With PET-OMAD-S (machine-learned potential), we obtain for InAlS2 (C2/c) a mean atomic volume of 23.2 Å³ per atom.